First-principles data

Task: estimate the r2SCAN with half a core hole result for an O atom (neighbours Ga at 2.07 Å (which has 5 O), In at 2.09 Å (5 O), In at 2.13 Å (6 O), Zn at 2.27 Å (5 O)) in amorphous-phase InGaZnO<sub>4</sub> (defect-free melt-quenched model 7, after rearrangement to a lower-energy configuration, 1 eV broadening, energies calibrated against the measured peak of ZnO) (remark: such values missed their lab check; a learned potential made the glass).
Answer: onset energy of the oxygen K-edge NEXAFS spectrum at the 0.25 Mb level 531.08 eV, spectral centroid E<sub>c</sub> of the oxygen K-edge absorption in the range 528 to 548 eV 538.48 eV, X-ray absorption peak energy E<sub>p</sub> (O K edge, 1st of 2 peaks) 534.6 eV and energy of the 2nd of 2 peaks in the O K-edge XANES 540.6 eV